GeHfSiO6 (P2, no. 3) was studied in PBEsol, where its mean Si–neighbor distance (4 nearest neighbors) equals 1.625 Å and its mean Hf–neighbor distance (4 nearest neighbors) equals 1.926 Å.
A sheet of AsN (Cmc21) (3 layers) was studied in rev-vdW-DF2, where its nearest-neighbor distance averaged over all atoms equals 1.911 Å, its thickness excluding van der Waals radii equals 12.39 Å and its average layer-to-layer distance equals 5.106 Å.
The (11-20) face of CuGaS2 (P3m1, no. 156) (3.7 Å film) was studied in SevenNet-0 (machine-learned potential), where its surface energy σ equals 0.2 J/m².
Within r2SCAN, a sheet of Mo2S3Se (Cm) (1 layer) (remark: doubtful) is found to have an IP of 5.8 eV.
Within MACE-MPA-0+D3(BJ) (machine-learned potential), TiVP4O14 (P1) is found to have a S-wave velocity of the polycrystalline material of 3.505 km/s and a θD from elastic constants of 491.0 K.
The (111) face of diamond cubic Si (12.6 Å film, hydrogen-capped) was studied in r2SCAN, where its electron affinity equals 3.7 eV.
Within PBE+D3, a neutral O interstitial (O_i) in Na2Be3S4 (P-6m2, no. 187) (27-atom cell, from the pure elements) (remark: doubtful: it includes the strain energy of another functional's geometry) is found to have a ΔEf of -2.4 eV.
The (010) face of MgCd2SeTe2 (Cm, no. 8) (9.0 Å film) was studied in LAK (remark: doubtful: it includes the strain energy of another functional's geometry), where its surface energy σ equals 0.3 J/m².
Within AM05, a Ge-for-N substitution (GeN) (site 1 of 2) in beta-Si3N4 (1 in 16) (remark: doubtful) is found to have a total spin magnetic moment of the cell of 0.500 Bohr magnetons and a maximum spin magnetic moment on a single atom of 0.081 Bohr magnetons.
Experimentally, bulk ZnS (zincblende, F-43m) has a band gap of 3.68 eV (300 K). Within HSE06@PBE, the (110) face of zinc blende ZnS (F-43m, no. 216) (7.7 Å film) is found to have a theoretical band gap of 3.5 eV.
Within MACE-MPA-0 (machine-learned potential), the (110) face of β-SrSi2 (I4_1/amd, no. 141) (10.9 Å film) is found to have a surface energy σ of 0.7 J/m².
Within PET-MAD-S 1.6 (machine-learned potential), TiWN (P3m1, no. 156) is found to have a min. optical phonon freq. at Γ (imag. as negative) of 106.5 cm-1.
Within r2SCAN, the (001) face of Mn (Fm-3m, no. 225) (13.8 Å film) (remark: doubtful) is found to have a surface energy σ of 3.7 J/m².
Within PBE, a neutral vacant Mo site (VMo) in beta-MoSi2 (P6_222, no. 180) (27-atom cell) is found to have a mean outward displacement of first-shell atoms from the defect site of -0.054 Å and a largest host-atom relaxation distance of 0.117 Å.
Au2ClBr (I4_1md, no. 109) (under -2.4% of biaxial strain in the (001) plane) was studied in PBE, where its lattice parameter along the a axis equals 7.144 Å and its unit-cell parameter c equals 9.218 Å.
Within vdW-DF-cx, a two-dimensional crystal of YCl3 (C2/m, no. 12) (2 layers) is found to have an electron affinity of 3.5 eV.
A Cu-for-Zn substitution (CuZn) (site 2 of 2) in MgCd3Zn2O6 (P3m1, no. 156) (16.7% Cu) was studied in PBEsol, where its total spin magnetic moment of the cell equals 1.081 Bohr magnetons and its maximum spin magnetic moment on a single atom equals 0.602 Bohr magnetons.
Within PBEsol, VCr2O6 (P4_2/mnm, no. 136) is found to have a lattice parameter along the a axis of 4.457 Å and a unit-cell parameter c of 8.563 Å.
The (110) surface of vacancy-ordered double perovskite Cs2WCl6 (Fm-3m) (3.6 Å film) was studied in PBEsol, where its surface energy σ equals 0.1 J/m².
Within PBE, a neutral Se-on-S antisite defect (SeS) in Li3PS2Se2 (Fmm2, no. 42) (32-atom cell) is found to have a theoretical largest energy gap near the Fermi level of 2.188 eV and a theoretical ε(lowest unoccupied) − ε(highest occupied) of 2.188 eV.
Within r2SCAN, a neutral vacant C site (VC) (site 2 of 2) in Zr5Al2C3 (C2/m, no. 12) (30-atom cell, from the pure elements) is found to have a ΔEf of 3.4 eV.
As measured, undoped BP (zinc blende, F-43m) has a band gap of 2.0 eV. A neutral Li interstitial (Li_i) in BP (Imm2, no. 44) (under -1.2% of biaxial strain in the (110) plane, 32-atom cell) was studied in PW91, where its theoretical largest energy gap near the Fermi level equals 1.129 eV and its theoretical ε(lowest unoccupied) − ε(highest occupied) equals 0.000 eV.
The (11-20) face of Hg4ZnSe5 (R3m, no. 160) (6.5 Å film) was studied in PBE, where its nearest-neighbor distance averaged over all atoms equals 2.587 Å, its slab thickness between the outermost nuclei equals 4.800 Å and its shortest interatomic distance equals 2.422 Å.
The (001) face of rock salt MgS (12.9 Å film) was studied in SCAN, where its surface energy σ equals 0.5 J/m².